First-principles data

Ti₉VSi₆ in P312, trigonal, neutral Tiᵢ, 32-atom simulation cell by DFT-r2SCAN => density of states within about 0.4 eV of the Fermi level 0.653 states/eV per atom
U₂Fe₂Sn in P4/mbm, tetragonal by LDA+SOC (remark: doubtful: the average over energy may be far from the value at the Fermi level itself, and can even change the other way) => density of states within about 0.4 eV of the Fermi level 1.590 states/eV per atom
Nb₂VCN₂ in Pm, monoclinic, O_C (site 1 of 2), on 1 of 4 sublattice sites by DFT-PBEsol => density of states within about 0.4 eV of the Fermi level 0.366 states/eV per atom
MoVS₃Se in P3m1, trigonal, W_V (next to 6 S), on 1 of 6 sublattice sites by HSE06+D3(BJ) => density of states within about 0.4 eV of the Fermi level 0.078 states/eV per atom, spin polarisation near the Fermi level -51.85 %, largest spin moment on one atom 1.026 μB
Sr₅Ge₃ in I4/mcm, tetragonal by DFT-r2SCAN => density of states within about 0.4 eV of the Fermi level 0.422 states/eV per atom
Sr₂Pt₄Zn₃In in P4̄m2, tetragonal by HSEsol => density of states within about 0.4 eV of the Fermi level 0.289 states/eV per atom
ordered Hf₂CSi₀.₅Ge₀.₅ in P6̄m2, hexagonal, neutral Va_Si, 32-atom simulation cell by DFT-PBEsol => density of states within about 0.4 eV of the Fermi level 0.382 states/eV per atom
Mg5Ag6Al in C2/m by DFT-HSE06 => density of states within about 0.4 eV of the Fermi level 0.233 states/eV per atom
Zr₃SnN in Cmcm, orthorhombic, P_N, on 1 of 6 sublattice sites by DFT-PBEsol => density of states within about 0.4 eV of the Fermi level 0.515 states/eV per atom
delta-AuSn in P63/mmc, Pd substituting for Au, 1 in 16 by r2SCAN+D3(BJ)-ATM => density of states within about 0.4 eV of the Fermi level 0.321 states/eV per atom
Sc₂Pd₅Al in Pbam, orthorhombic, neutral Nᵢ, 32-atom simulation cell by HSEsol => density of states within about 0.4 eV of the Fermi level 0.299 states/eV per atom
IrBi₂O₆ in Pc, monoclinic, Sn_Bi (site 2 of 2), 25% Sn substitution by TASK => density of states within about 0.4 eV of the Fermi level 0.390 states/eV per atom